DFT results

Formula	Space group	Functional	Remark	Result
GdNi₂O₄	Fd3̄m, No. 227	r2SCAN+U	elastically unstable	density 6.77 g/cm³
Nb₂IrPd	P4/mmm, No. 123	r2SCAN	-	resistivity times mean free path along worst axis 6.90 ×10⁻¹⁶ Ω m²
La2PdCu3As4	P-4m2	r2SCAN	-	colour CIELAB (L*) 77; colour CIELAB (a*) 0.00; colour CIELAB (b*) 0.00; colour CIELAB (C*) 1
C12H11IO4	P-1	r2SCAN+rVV10	-	volume 10.2 Å³ per atom